DFT results

compound; system; functional; remark; result
free-standing (111) slab of polar orthorhombic (Pca21) ZrO2 with 5 cation layers; polar axis [001], (1×2) surface cell of 92 Å² with 1 × (F⁻ adsorbed on the P+ surface, F substituted for O on the P− surface); r2SCAN on r2SCAN+rVV10 geometries; "not checked against measurements; includes the effect of the field from its faces' net charge"; "excess energy per surface area (mean of both faces, relative to the crystal and free HF and H2O at 0 K) 1.032 J/m²; energy relative to the bulk monoclinic (P21/c) phase and free HF and H2O at 0 K 344.8 meV per cation; energy change from the bare film (per pair of charges put on the faces, taking up HF and giving off H2O, negative if favorable) -3.612 eV"
a free-standing (001) film of 6 cation layers cut from tetragonal (P42/nmc) HfO2; indexed on a 3.6 × 3.6 × 5.2 Å cell, with 4 H2O taken up on each face per 25 Å² cell; r2SCAN on r2SCAN+rVV10 geometries; "not checked against measurements; the film left that phase as it relaxed, and what it became depends on the search"; "excess energy per surface area (mean of both faces, relative to the crystal and free H2O at 0 K) -1.314 J/m²; energy relative to the bulk monoclinic (P21/c) phase and free H2O at 0 K -199.9 meV per cation"
free-standing (001) slab of polar orthorhombic (Pca21) Hf0.5Zr0.5O2 with 6 cation layers; polar axis c, Hf and Zr in alternate planes, with 2 × (O replaced by NH) on each face per 26 Å² cell, faces named by its polarization as cut; LDA on r2SCAN+rVV10 geometries; "not checked against measurements; the film left that phase as it relaxed, and what it became depends on the search"; "excess energy per surface area (mean of both faces, relative to the crystal and free NH3 and H2O at 0 K) 2.848 J/m²; energy relative to the bulk monoclinic (P21/c) phase and free NH3 and H2O at 0 K 827.2 meV per cation"